At the PET-MAD-S 1.6+D3(BJ) (machine-learned potential) level, half-Heusler TiCoSb in F-43m, cubic (ε_[110] = -1.2%, uniaxial) shows a strain-induced change in total energy of 1.519 meV/atom and a uniaxial normal stress (compression negative) of -2.487 GPa.